Simulation summary

Calculations on Sc4CuRuAg4 (Cmmm, No. 65) with N12 (remark: doubtful: the cell and its end members may not have kept one structure) yield an energy of mixing from Sc2RuAg2 and Sc2CuAg2 in the I4/mmm structure of 3.442 meV/atom.